formula	symmetry	system	functional	result
tetragonal CaCoNiGe₂	P4₂/mmc	-	MACE-MPA-0 (machine-learned potential)	incompressibility 91 GPa
rhombohedral H₄MnBi₃NS₆	R3	-	GGA-PBEsol	magnetic moment per atom 0.33 μB per atom
rhombohedral CoNi₃Ag₄	R3m	-	PBEsol+DMFT	calculated bandgap energy 0.00 eV
Rb5RhTeO2	P4/mmm	on the lattice of Rb5RhSeO2	DD-r2SCANH	maximum spin magnetic moment on a single atom 1.507 Bohr magnetons